Simulation summary

crystal & symmetry & case & theory & remark & result \\
\hline
amorphous InGaZnO_x (In/Ga/Zn molar ratio 3/1/2) & - & O atom (bonded to 3 In and 1 Zn; 2.90 Å from the defect) at an O vacancy holding one H (charge -1; as H on metal; the missing O was bonded to 2 In and 2 Zn; nearest metals In at 1.3 Å, In at 1.7 Å, In at 2.8 Å, Zn at 3.8 Å and Ga at 3.8 Å) & r2SCAN meta-GGA & such values missed their lab check; a learned potential made the glass; metals trap two of the electrons, and in HSE06 such forms are almost never as stable as charge +1; the sign means little, as η is near 1 & oxygen-17 quadrupolar coupling C_Q 3.28 MHz; quadrupolar asymmetry parameter η$_Q$ 0.94 \\
gaseous InCl3(thf)⁺ & - & doublet, cation of: trichloro(tetrahydrofuran)indium & ωB97X-D3(BJ) & - & minimum center–ligand bond length r(In–Cl) 2.247 Å; max. central atom-ligand distance d(In-Cl) 2.397 Å; In-O internuclear distance 2.102 Å; smallest Cl–In–Cl bond angle 68 °; largest ∠Cl–In–Cl 134 °; min ∠Cl-In-O 102 ° \\
HfSi2 & Cmcm & Hf vacancy & RPBE + transition-state theory with r²SCAN vibrations & the same calculation in r2SCAN missed its lab check on diffusion in compounds; a lower path may exist & log10 D$_d$ ∥ c (defect diffusivity in cm²/s, T = 300 °C) -43.9 \\
amorphous SiO$_2$ surface with an OH density of 4.1 nm⁻² & - & reaction O-H* + O-WCl4* → (O)2WCl3* + HCl (later ligand exchange; following O-H* + WCl5 → O-WCl4* + HCl; the grafted W is bonded to one O and one OH of the surface), surface cell area 1.45 nm² & r²SCAN+rVV10 & not checked against measurements; one patch of a glass that a learned potential made & E$_{rxn}$ to fully separated products 1.07 eV; ΔE$_{rxn}$ (separated products, best site found) 0.93 eV; energy of reaction to the adsorbed products (desorption not included) 0.66 eV; desorption energy of the gaseous product 0.41 eV \\
bare Cu(111) & - & tetrakis(tert-butoxo)hafnium adsorbed on a full inhibitor layer of 3-hexyne (bound by hexyne → C6H9* + ½ H2; 2.7 per nm²), 1.48 nm² cell & transition-state theory on optB88-vdW//r²SCAN+rVV10 & not checked against measurements; the inhibitors move aside, over an unknown barrier; with estimated vibrations & Arrhenius desorption activation energy of the intact molecule at 250 °C 1.27 eV; log10 k$_{des}$ (k$_{des}$ in s⁻¹) for desorption of the intact molecule at 150 °C 5.7; log10 k$_{des}$ (k$_{des}$ in s⁻¹) for desorption of the intact molecule at 250 °C 8.6; log10 k$_{des}$ (k$_{des}$ in s⁻¹) for desorption of the intact molecule at 350 °C 10.6 \\
the gas-phase dissociation SbH2F⁺ (rearranged) → SbH2 + F⁺ & - & - & ωB97M-V//ωB97X-D3(BJ) & not checked against measurements & dissociation energy (T = 0 K) 12.40 eV \\
Al substituting for Cu at the coincidence interface of Al-terminated θ-CuAl2(001) with TiN(001) & - & Γ = 1/0.72 nm⁻² (antisite atoms), 1:4 surface-cell registry, azimuthal rotation 0°, TiN strained 0.3% and 0.3% & r2SCAN meta-GGA & this method missed its lab check; an idealized interface, with no sites tried inside the TiN & Rice–Wang change in the work of separation per antisite atom on the CuAl$_2$ fracture surface (negative if embrittling) -0.29 eV; change in the work of separation per unit area for an antisite atom on the CuAl$_2$ fracture surface -0.06 J/m2 \\
bare Mo(110) & - & surface Mo atom (bonded to H and 10 Mo; level with the adsorbate-free surface's top heavy atom; one of 6 alike) beside reacted PH3 (split into P (on Mo) and 3 × H (on Mo)), coverage 0.89 per nm² & r²SCAN ΔSCF on r²SCAN+rVV10 geometries & its lab check passed, but had no case like this; other products may be lower & Fermi-referenced Mo 3d5/2 XPS binding energy calibrated to a single measured peak 227.74 eV; ΔBE(Mo 3d5/2) vs. the substrate peak -0.16 eV; initial-state Mo 3d5/2 chemical shift referenced to the substrate signal -0.03 eV; final-state contribution to the Mo 3d5/2 core-level shift relative to the substrate peak -0.13 eV \\
Ru(0001) with adsorbed NH and no other surface species or termination layer & - & molecular adsorption, coverage 0.99 nm⁻² & r²SCAN+rVV10 & this method missed its lab check & adsorption energy E$_{ads}$ (negative = exothermic) -5.28 eV \\
freestanding (111)-oriented nonpolar Pbcn ZrO$_2$ thin film with a thickness of 5 cation layers & - & hkl relative to a 5.0 Å × 5.6 Å × 5.2 Å cell, unpassivated & r²SCAN on r²SCAN+rVV10 geometries & not checked against measurements & energy of the uncleaved crystal above the bulk monoclinic phase (space group P21/c) 125.9 meV per cation \\
α-alumina & #167 & H–Ge complex (H$_{i}$–Ge$_{Al}$), charge -1, spin 1/2, about C3 symmetry, nucleus: O with 3 Al at 1.83 to 1.91 Å and 1 Ge at 1.95 Å, 1.95 Å from the atom with the most spin, mean of 3 alike & DD-PBE0 on HSE06 geometries & - & ¹⁷O Fermi contact term -58.4 MHz; ¹⁷O dipolar hyperfine coupling T (A∥ = a$_{iso}$ + 2T) -11.6 MHz; ¹⁷O quadrupolar coupling constant C$_Q$ 2.57 MHz; Voronoi spin population of the atom 0.067 electrons \\
zero-bias MIM junction of FE Hf$_{0.5}$Zr$_{0.5}$O$_2$(001) (Pca2_1) with Mo(110) on both sides & - & thickness 8 cation layers, ordered alloy, in-plane biaxial strain -1%, bcc-Mo strained to the film's lattice, single domain, abrupt interfaces, cubic fluorite as the polarization reference & r²SCAN+rVV10 & this method missed its lab check; includes any change in the interface's bonding & n-type SBH difference between polarization states (away from minus toward the electrode) 0.01 eV; switching-induced shift of the electron injection barrier, extrapolated to a thick film (P away from minus toward the electrode) 0.01 eV; effective screening length 0.001 Å \\
W (110), bare & - & full inhibitor layer of methanesulfonic acid (bound by MeSO3H → CH3SO3* + ½ H2), 1.48 nm² surface unit cell, packing density 6.1 molecules/nm² & rev-vdW-DF2//r²SCAN+rVV10 & r2SCAN+rVV10 missed its lab check on layers' densities and losses & mean energy of reaction per molecule -2.07 eV; re-adsorption reaction energy of the least strongly bound molecule -0.67 eV \\
gas-phase reaction BF3(NCMe) → BF3 + MeCN & - & NCMe: acetonitrile & ωB97M-V//PBE0-D3(BJ) & this method missed its lab check & enthalpy of bond dissociation at 298 K 29.2 kJ mol⁻¹; Gibbs free energy of reaction at 298 K and 1 bar -11 kJ mol⁻¹; Gibbs free energy of reaction at 500 K and 1 bar -41 kJ mol⁻¹; Gibbs free energy of reaction at 700 K and 1 bar -70 kJ mol⁻¹ \\
gas-phase reaction Ti(CH3CH(CH3)O)4 → TiH(CH3CH(CH3)O)3 + CH3C(CH3)O & - & - & transition-state theory on PBE0-D3(BJ) with Lindemann falloff & the same calculation in ωB97M-V missed its lab check on main-group rates; the saddle lies below the separated products & log10 of the rate constant in s⁻¹ at 300 °C in 100 Pa of N$_2$ -4.5 \\
Si(111) with every atop Si site capped by one H atom & - & ordered monolayer of the alkyne C20H38 (Si-H* + R-C≡CH → Si-CH=CHR*, R = octadecyl), Γ = 3.13 molecules nm⁻², 2/cell & rev-vdW-DF2 & - & number of gauche torsions along the tails, N$_g$ 0 per cell; mean molecule–substrate bond count 1 per molecule; average C–Si bond length (molecule–surface) 1.87 Å \\
monoclinic hafnium oxide & - & H–N complex (H$_{i}$–N$_{O}$), lowest-energy configuration for each charge state & HSE06 hybrid DFT & the pair may not be bound; not checked against measurements & defect relaxation volume in charge state -2 at E$_F$ = E$_{VBM}$ 5.5 Å3; Ω$_{rel}$ for q = -2 with E$_F$ at the conduction-band minimum 5.4 Å3; sensitivity of the defect formation energy to biaxial tensile strain in the (001) plane, charge state -2, electron chemical potential at the VBM -158 meV/%; formation energy change per unit tensile strain under [100] uniaxial stress, q = -2, E$_F$ at the valence band maximum -134 meV/% \\
Y-doped polar orthorhombic Hf$_{0.5}$Zr$_{0.5}$O$_2$ (Pca2₁) with Y on 6.25% of cation sites and charge-compensating vacancies on 1.56% of O sites & - & (001) film, equibiaxial strain +2%, one SQS realization (Hf$_{15}$Zr$_{15}$Y$_2$O$_{63}$), lowest unconstrained path found for polarization switching in 32 f.u. & r²SCAN+rVV10 & not checked against measurements; the path passes a structure below both polar states; may be too low; its saddle is one of uniform reversal & transition-state energy for polarization switching, relative to the initial polar state 12.8 meV per formula unit \\
amorphous-phase InGaZnO$_4$ & - & In atom (bonded to 5 O; 3.44 Å from the defect) at interstitial H (charge -1; as H on metal; nearest metals Zn at 1.6 Å, Ga at 1.8 Å, Ga at 2.7 Å, In at 3.1 Å and Ga at 3.3 Å) & r2SCAN meta-GGA & such values missed their lab check, which had only other elements; a learned potential made the glass; usually not the lowest form at this charge & nuclear quadrupole interaction constant C_Q(¹¹⁵In) 178 MHz; quadrupolar asymmetry parameter η$_Q$ 0.68 \\
wurtzite ZnO with Ca on 25% of the cation sites & - & (0001) film at +1% biaxial strain, one quasi-random Zn36Ca12O48 cell & r²SCAN+rVV10 & not checked against measurements & κ$_⊥$ (static, perpendicular to c, fixed strain) 8.50; c-axis static dielectric constant, strain-clamped 10.77 \\
O atom adsorbed on the clean Ti(0001) surface & - & θ = 0.84 nm⁻² & r²SCAN+rVV10 & the slab's magnetism is unchecked; the slab's magnetism is probably much exaggerated & energy cost of deforming the surface to its adsorbed geometry 0.12 eV; interaction energy between the deformed adsorbate and the deformed surface -9.01 eV; E$_c$^nl contribution to E$_{ads}$ -0.09 eV; ΔE$_{ZPE}$ on adsorption 0.08 eV; ω$_{max}$ of the adsorbate (harmonic) 549 cm^-1 \\
decomposition of chemisorbed or physisorbed CH$_3$NCCH to surface-bound CH$_2$NCCH and H on Al/Co-terminated CoAl(110) & - & - & harmonic transition-state theory on optB88-vdW//rev-vdW-DF2 & the same calculation in rev-vdW-DF2 missed its lab check on barriers & log10 of the forward rate constant in s⁻¹ at 200 °C 6.7; log10 of the forward rate constant in s⁻¹ at 300 °C 7.8; log10 of the forward rate constant in s⁻¹ at 400 °C 8.6; log10 k$_b$ (s⁻¹ per site, unit coverages) at 300 °C 6.1 \\
gas-phase dissociative ionization e⁻ + MoCpH(CO) → MoCp(CO)⁺ + H + 2 e⁻ & - & - & B2GP-PLYP-D3(BJ)//ωB97X-D3(BJ) & not checked against measurements & thermochemical threshold at 0 K 9.18 eV \\
amorphous-phase In$_2$O$_3$ & - & O atom (bonded to 4 In at 2.10 to 2.30 Å), sample 1, generated by quenching, no defect introduced & HSE06 on r²SCAN geometries & such values missed their lab check; a learned potential made the glass & oxygen-17 quadrupolar coupling C_Q 3.46 MHz \\